First-principles data

PBE0-D3(BJ)/SMD//B3LYP-D4 with 12 explicit outer waters predicts that the aqueous equilibrium [Fe(C2H7NO)(H2O)5]³⁺ ⇌ [Fe(C2H6NO)(H2O)4]²⁺ + H2O + H⁺ (ligand, in any protonation state: ethanolamine) (remark: the same calculation in ωB97M-V/SMD missed its lab check; the method's mean absolute error on like measurements is 2.2 log units) has an acid ionization constant (pK_a) at 25 °C of 0.7.